Computed values

formula, case, method, result
transition state in the aqueous cleavage of the Hf-N bond of HfF3-NH2 (a cluster model of the oxidised surface of a nitride of Hf) by acid hydrolysis with H3O⁺, "3 further explicit waters, etchant at 1 mol/L, hydrolysis; at this point: Hf-N breaks and H transfer", B3LYP-D4/C-PCM, Hf–N distance to the leaving group 2.974 Å; absolute value of the imaginary frequency 191 1/cm
TS1 of aqueous Hf-N scission by H3PO4 in the surface-oxidised Hf nitride cluster model HfF3-NH2, "3 further explicit waters, etchant at 1 mol/L, a path on which the metal first binds the new group; at this point: Hf-O forms", B3LYP-D4/C-PCM, "Hf–N distance to the leaving group 2.326 Å; absolute value of the imaginary frequency 91 1/cm; forming Hf–O bond distance 2.909 Å; ∠(forming bond, bond to LG) 141 deg"